Computed values

Q: What does r2SCAN meta-GGA give for LiAgIrF₆ (space group C2/c)?
A: The NN Ir–F separation is 1.93 Å, the NN Li–F separation is 1.98 Å and the NN Ag–F separation is 2.36 Å.

Q: What does r2SCAN+rVV10 give for Ba₁₂RhPt₅ (space group C2/m)?
A: The NN Ba–Rh separation is 3.04 Å and the NN Ba–Pt separation is 3.10 Å.

Q: What does r2SCAN meta-GGA give for LaZnSi (space group P-6m2)?
A: The NN Zn–Si separation is 2.43 Å and the NN La–Zn separation is 3.29 Å.

Task: estimate the r2SCAN+rVV10 result for C₂H₄N₆O (space group Pnn2).
Answer: NN H–N separation 1.01 Å, NN C–H separation 1.10 Å, NN C–O separation 1.22 Å, N–N nearest-neighbor distance 1.28 Å and NN C–N separation 1.32 Å

Q: What does r2SCAN+rVV10 give for AgTi₂Te₄ (space group P2/m)?
A: The NN Ti–Te separation is 2.76 Å and the NN Ag–Te separation is 2.90 Å.

Q: What does r2SCAN+rVV10 give for Cs₂CdZrS₄ (space group Fddd)?
A: The NN Zr–S separation is 2.41 Å, the NN Cd–S separation is 2.55 Å and the NN Cs–S separation is 3.67 Å.

Q: What does r2SCAN meta-GGA give for La₈Ga₂Bi (space group C2/m)?
A: The NN La–Ga separation is 3.12 Å, the La–La nearest-neighbor distance is 3.21 Å and the NN La–Bi separation is 3.38 Å.

Task: estimate the r2SCAN meta-GGA result for HfMoCr₄ (space group F4̄3m).
Answer: Cr–Cr nearest-neighbor distance 2.43 Å, NN Mo–Cr separation 2.86 Å and NN Hf–Cr separation 2.87 Å

Task: estimate the r2SCAN meta-GGA result for Ac2CoSi3 (space group Fmmm).
Answer: NN Co–Si separation 2.31 Å, NN Ac–Co separation 3.29 Å and NN Ac–Si separation 3.31 Å

Q: What does r2SCAN meta-GGA give for BaIn6Ga2 (space group P4/mmm)?
A: The Ga–Ga nearest-neighbor distance is 2.56 Å, the NN In–Ga separation is 2.90 Å, the In–In nearest-neighbor distance is 3.31 Å and the NN Ba–Ga separation is 3.54 Å.

Task: estimate the r2SCAN+rVV10 result for C₁₇H₁₁LaO₁₁ (space group P1̄).
Answer: NN H–O separation 0.98 Å, NN H–C separation 1.08 Å, NN C–O separation 1.23 Å, C–C nearest-neighbor distance 1.39 Å and NN La–O separation 2.42 Å

Q: What does r2SCAN meta-GGA give for PdAu₃In₃Sn₃ (space group P3m1)?
A: The NN Pd–In separation is 2.72 Å, the NN Pd–Sn separation is 2.72 Å, the NN Pd–Au separation is 2.75 Å, the NN Au–In separation is 2.77 Å and the NN Au–Sn separation is 2.80 Å.

Task: estimate the r2SCAN meta-GGA result for VCrNi6 (space group Pmm2).
Answer: Ni–Ni nearest-neighbor distance 2.46 Å, NN Cr–Ni separation 2.47 Å and NN V–Ni separation 2.47 Å

Q: What does r2SCAN meta-GGA give for BaTbIO₆ (space group P312)?
A: The NN I–O separation is 1.89 Å, the NN Tb–O separation is 2.28 Å and the NN Ba–O separation is 2.72 Å.

Task: estimate the r2SCAN meta-GGA result for CaGaF₅ (space group P2₁2₁2₁).
Answer: NN Ga–F separation 1.82 Å and NN Ca–F separation 2.18 Å

Q: What does r2SCAN meta-GGA give for Sr₂Pd₂Zn (space group Immm)?
A: The NN Pd–Zn separation is 2.62 Å and the NN Sr–Pd separation is 3.20 Å.